First-principles data

[r²SCAN] RuCoNi(110) surface (I4mm), 10.8 Å thick: work function φ = 4.6 eV
[HSEsol] Ti4Mo(110) surface (I4/m), 10.1 Å thick: work function φ = 3.5 eV
[r²SCAN] WOF3, vanadium-for-W substitution in a sheet, substituted fraction x = 1/4: work function φ = 6.3 eV
[LDA] Ca2Zn3Al(010) surface (Cm), 4.5 Å thick: work function φ = 3.3 eV
[GGA-PBEsol] Ba2PtPdGa6(11-20) surface (R-3m), 6.5 Å thick: work function φ = 3.7 eV
[vdW-DF3-opt1] La2ZnSi (P21/m), (010) surface, 6.2 Å film: work function φ = 3.1 eV
[GGA-PBEsol] HfFeGe (P4/nmm), (001) surface, 12.4 Å film: work function φ = 3.5 eV
[r2SCAN+SOC] Pd6SiSb2 (P-62m), (10-10) surface, 6.0 Å film: work function φ = 4.7 eV
[vdW-DF2] Co2PtPd(110) surface (P4/mmm), 9.3 Å thick: work function φ = 5.3 eV
[GGA-PBEsol] Ti3In2(0001) surface (R-3m), 14.6 Å thick: work function φ = 3.4 eV
[LDA] Cu4Al (P-3m1), (10-10) surface, 9.1 Å film: work function φ = 4.7 eV
[rMS-RPBEl] LaCuCoP2(100) surface (I-4m2), 5.9 Å thick: work function φ = 3.7 eV
[vdW-DF-cx] Ni4Al, (001) surface slab, thickness ~7 Å, In replacing the outermost Al atoms: work function φ = 4.5 eV
[HSE] Ta2SnSe4(100) surface (Imm2), 5.1 Å thick (remark: doubtful): work function φ = 4.6 eV
[GGA-PBEsol] TaS2, point defect N_S in a sheet, doped with 4.17% nitrogen: work function φ = 5.2 eV
[HISS] Sr3In4Al2(010) surface (C2/m), 4.9 Å thick: work function φ = 2.9 eV